First-principles data

| crystal | symmetry | case | theory | remark | result |
|---|---|---|---|---|---|
| protolytic ligand substitution of HfCl$_4$(g) with CH$_3$C(O)OH(g) that produces Hf(CH$_3$C(O)O)Cl$_3$(g) and releases HCl(g) | - | - | transition-state theory with Eckart tunneling on ωB97M-V//ωB97X-D3(BJ) | this method missed its lab check on rates; overstated, as the saddle lies below the reactants | log10 of the fraction of collisions leading to reaction at 100 °C (high-pressure limit) -3.8; log10 of the fraction of collisions leading to reaction at 200 °C (high-pressure limit) -4.1; log10 of the fraction of collisions leading to reaction at 300 °C (high-pressure limit) -4.3; log10 of the fraction of collisions leading to reaction at 400 °C (high-pressure limit) -4.4 |
| Ga-Zn-O in the amorphous phase (Ga:Zn at. ratio 1:5) | - | O atom (bonded to 1 Ga and 3 Zn; 2.62 Å from the defect) at interstitial H (charge -1; as a hydroxyl; nearest metals Zn at 2.3 Å, Zn at 2.4 Å, Zn at 2.5 Å, Ga at 2.5 Å and Zn at 2.7 Å) | r²SCAN | such values missed their lab check; a learned potential made the glass; metals trap two of the electrons, and in HSE06 such forms are almost never as stable as charge +1; includes a lasting rearrangement of the glass | C_Q (e²qQ/h) of ¹⁷O -3.23 MHz; asymmetry parameter η of the electric field gradient tensor 0.32 |
| water-induced Si–O bond scission of Si(OH)$_3$-OH in aqueous medium | - | associative mechanism, in pure water, 2 extra water molecules treated explicitly | DLPNO-CCSD(T)/CBS//B3LYP-D4 plus ωB97M-V/SMD solvation | this method missed its lab check | reactant-complex free energy at 25 °C, referenced to the free reactants 17.0 kJ/mol; Gibbs free energy change for forming the intermediate adduct from the separated reactants at 25 °C 107.2 kJ/mol; G(product complex) − G(separated reactants) at 25 °C 13.2 kJ/mol |
| In-Ga-O in the amorphous phase (In:Ga at. ratio 2:1) | - | O atom (bonded to 3 In at 2.03 to 2.12 Å), pristine structure from quench run 4 | r2SCAN with semicore states | such values missed their lab check; a learned potential made the glass | C_Q (e²qQ/h) of ¹⁷O 5.46 MHz |
| β-Si$_3$N$_4$(0001) covered with NH$_2$ (6.0 nm⁻²) and NH (6.0 nm⁻²) | - | band of the symmetric N-H stretch of hydrogen-bonded NH2 bonded to Si (mixed with the N-H stretch of weakly hydrogen-bonded NH bonded to two Si; one mode per cell) at the reacting site after the step N-H* + N-Hf(NH2)3* → (N)2Hf(NH2)2* + NH3 (earlier: HfCl4 binds at N-H and loses Cl as HCl, then NH3 replaces the grafted group's Cl with NH2, releasing HCl (three times)), supercell cross-section 1.5 nm² | r2SCAN+rVV10 | such values missed their lab check in r2SCAN+rVV10; the product may have lower forms; rough for a hydrogen-bonded group | anharmonic wavenumber ν̃_anh (Morse approximation) 3254 cm^-1 |
| NV | P$\bar{6}$m2, no. 187 | point defect Cr$_{\mathrm{V}}$, chemical potentials bounded by the elemental phases or spontaneous vacancy formation, competing compounds not considered | optB86b-vdW on r2SCAN geometries | not checked against measurements | dissolution energy of Cr from bulk Cr (V-rich) 1.01 eV; dissolution energy of Cr from bulk Cr (N-rich) -1.72 eV |
| Ga-Zn-O in the amorphous phase (Ga:Zn at. ratio 2:1) | - | Ga atom (bonded to 4 O; 2.62 Å from the defect) at interstitial H (charge -1; as a hydroxyl; nearest metals Ga at 2.5 Å, Ga at 2.5 Å, Ga at 2.6 Å, Ga at 3.0 Å and Ga at 3.1 Å) | r²SCAN | such values missed their lab check; a learned potential made the glass; metals trap two of the electrons; includes a lasting rearrangement of the glass | NQCC C_Q for Ga-71 13.3 MHz; asymmetry parameter η of the electric field gradient tensor 0.74 |
| formation of Cl* and H* from HCl* on Si-terminated tetragonal WSi$_2$(112) precovered with 12.1 × 10¹⁴ F atoms/cm² | - | cell cross-section 1.24 nm^2 | rev-vdW-DF2 | this method missed its lab check on clean surfaces' barriers; the layer has a lower arrangement that the search missed; the surface itself rearranges; the layer rearranges into a higher form than its reference, and a lower one may exist; the search may have missed a lower arrangement of the layer; may include a further rebuilding of the surface; the saddle is mainly another motion than the bond's breaking | transition-state energy relative to the gas-phase reactant 0.64 eV; transition-state destabilisation relative to the clean surface, both energies referenced to the gas (positive = less stable) 0.70 eV |
| the gas-phase dissociative ionization e⁻ + ScCl2(OSiMe3) → ScCl2 + OSiMe3⁺ (rearranged) + 2 e⁻ | - | - | ωB97M-V//ωB97X-D3(BJ) | not checked against measurements; unsure, as CCSD(T) disagrees | thermodynamic energy threshold E$_{thr}$ at 0 K 11.70 eV |
| Ru | P6$_3$/mmc, no. 194 | Mg-C pair (Mg on Ru's site and interstitial C), 3.29 Å pair in a 96-site cell, 3 host atoms common to both first shells, C–Ru coordination number 6 | r²SCAN | not checked against measurements; the interaction reaches far, so further shells and periodic images may matter | E$_{bind}$ (> 0 attractive, < 0 repulsive) 0.247 eV |
| reconstructed NH$_2$-bearing α-cristobalite SiO$_2$(101) carrying 4.9 adsorbed HF per nm² | - | 1.63 nm^2 surface supercell | HSE06//r2SCAN+rVV10 | the surface is metastable, as it has a lower form | E$_{VBM}$ − E$_{vac}$ for the upper half of the slab -7.02 eV; local LUMO energy in the slab's upper half (vacuum level as zero) -0.64 eV |
| nitrided SiO2 on 4H-SiC(11-20) | - | N atom (bonded to 1 H at 1.03 Å and 3 Si at 1.84 to 1.87 Å; bonded to the added H; 1.1 Å into the 4H-SiC from the interface) at interstitial H (charge +1; 1.9 Å into the 4H-SiC from the interface) in a stack | PBEsol ΔSCF on HSE06 geometries | atoms' shifts narrowly missed their lab check; one small model of the interface | change in the same atom's N 1s binding energy on introducing the defect 2.21 eV; N 1s core-level shift in the initial-state approximation, with respect to the same atom in the absence of the defect 2.13 eV; core-hole screening contribution to the N 1s shift with respect to the same atom in the absence of the defect 0.08 eV |
| reactant complex of the gas-phase protolysis SiCl(CH3)2(N(CH3)2) + HCl → SiCl2(CH3)(N(CH3)2) + CH4 | - | calculated as a singlet | ωB97X-D3(BJ) | - | S − S(separated reactants) at 298 K and 1 bar -138.0 J/(mol K); N–H distance for the extra bond between the two reactants 1.55 Å; MBO(N–H) for the additional bond between reactants 1 and 2 0.17; Σq_Hirshfeld (atoms of reactant 1) 0.19 e |
| bare AlN(10-10) | - | C atom (in C8H24N4Ta; bonded to 3 H and N; C-N 1.48 Å; one of 6 alike) of reacted Ta(NMe2)5 (split into C8H24N4Ta (on Al and N) and C2H6N (on Al)), coverage 0.59 per nm² | r2SCAN on r2SCAN+rVV10 geometries | other products may be lower | Bader charge on C in the ground state 0.29 e; Bader charge on core-ionised C, counting the hole's positive charge -0.81 e; number of electrons gained by the adsorbate on core-hole formation from Bader analysis, which overestimates the charge transfer 0.16; spread of the C 1s initial-state shifts across like atoms (highest minus lowest) 0.35 eV |
| HfO$_4$Zr | Pc, no. 7 | point defect Rh$_{\mathrm{Hf}}$, polar orthorhombic phase, Hf and Zr in alternate (001) planes, charge -2, spin 1/2, about C1 symmetry, nucleus: Rh with 5 O at 2.08 to 2.26 Å, part of the defect and with the most spin | HSE06 | - | atomic spin population (Voronoi partitioning) 0.834 electrons; s-orbital spin population in the atom's PAW sphere 0.009 electrons; l = 1 component of the spin population in the atom's PAW sphere 0.003 electrons; integrated d spin density inside the atomic PAW sphere 0.777 electrons |
| product complex (PC) for the silylation Al(CH$_3$)$_2$Cl(g) + Si$_2$Cl$_6$(g) → Al(SiCl$_3$)(CH$_3$)Cl(g) + SiCl$_3$CH$_3$(g) | - | calculated as a singlet | r2SCAN-D4//ωB97X-D3(BJ) | not checked against measurements | enthalpy minus the summed enthalpies of the isolated reactants, all at 298 K -63.8 kJ/mol |
| sinoite (N$_2$OSi$_2$) | - | point defect Cr$_{\mathrm{Si}}$, total magnetic moment 3 μB for q = -3 and 4 μB for q = -4 | r²SCAN | one charge is never the lowest (negative U); the same atoms are lower as another defect; the spin is unsure; an unsure charge correction; one charge would lose its carrier to a band | ΔQ (-3/-4) 1.70 amu^½ Å; largest shift in atomic position between the relaxed -3 and -4 charge states 0.13 Å |
| the reaction SiFI2* → SiFI* + I* on Si/Ti-terminated Ti5Si3(0001) | - | - | rev-vdW-DF2 | this method missed its lab check; the program warned about an electronic state; the barrier may be far too high, as the path may not begin at the reactant's lowest pose | E$_a$ from the adsorbed reactant 0.63 eV |
| CSi | P6$_3$mc, no. 186 | Sc on Si's site at the C core of the Frank partial of vacancy type, 4H polytype, b = 1/4[0001], ξ along ⟨11-20⟩, faulted (0001) plane, lowest-energy core among those searched, 12.3 Å line length per defect | r²SCAN | this method missed its lab check in Si; the clean core has a lower form, which was corrected for | binding energy to the dislocation (positive = attractive) at a Fermi level 0.57 eV above the VBM 3.33 eV; binding energy to the dislocation (positive = attractive) at a Fermi level 1.74 eV above the VBM 2.43 eV |
| OH/H-terminated GaN(10$\bar{1}$0) (one OH on each top-layer Ga, one H on each top-layer N) | - | C atom (in C8H25HfN4; bonded to 3 H and N; one of 8 alike) of reacted Hf(NMe2)4 (split into C6H18HfN3 (on O) and C2H7N (with H from the slab, with no bond to the surface)), θ = 1.01 nm⁻² | PBEsol ΔSCF on r2SCAN+rVV10 geometries | not checked against measurements; other products may be lower | core-level shift of C 1s, referenced to C bonded to 3 H and N in isolated Hf(NMe2)4, mean of 8 such atoms -0.99 eV |
| bilayer of GaSe-type Ga2SSe (S-Ga-Ga-Se from the bottom) sliding from AbbA BaaB to AbbA CbbC stacking | - | stacking listed bottom to top, anions in uppercase | HSE06-D3(BJ) on r2SCAN+rVV10 geometries | not checked against measurements | change in electrostatic potential difference across the slab (vacuum above minus vacuum below) 7.9 mV; reversible 2D polarisation P$_⊥$ (half the absolute change in perpendicular dipole moment per unit area) 0.035 pC/m |
| inward diffusion of N at the Si/Ti-terminated TiSi(210) surface | - | axes b < c < a, 1.0 N atoms/nm², from its most stable site up to 2.15 Å deep to that 2.15 to 4.3 Å deep | rev-vdW-DF2 | not checked against measurements | E$_a$ (overall, without ZPE) 1.49 eV; ZPE correction to E$_a$ -0.01 eV; prefactor of the rate constant at 300 °C 6.5e+12 s⁻¹ |
| Ir diffusion along the coincidence-site-lattice interface between Rh(111) and Al-terminated α-Al$_2$O$_3$(0001) | - | near-coincidence 3:1 cell, rotated through 30°, Al$_2$O$_3$ layer under -2.2% and -2.2% in-plane strain | RPBE | the same calculation in r2SCAN missed its lab check; an idealized interface; the cell's two interfaces act on each other across the thin layer | ΔE$_{sub}$ of Ir relative to the most stable Ir state there 0.00 eV; energy of the Ir–vacancy complex on Rh sites above the most stable Ir configuration there 0.55 eV |
| AlCV$_2$ | P6$_3$/mmc, no. 194 | O trapped at a vacancy of C, O coordinated by 6 V | r²SCAN | - | lowest of the three local vibrational mode energies of O (host atoms fixed) 58 meV; intermediate ħω of the three localized O modes in a rigid host lattice 60 meV; vibrational quantum hν of O in a rigid host (stiffest of three modes) 60 meV |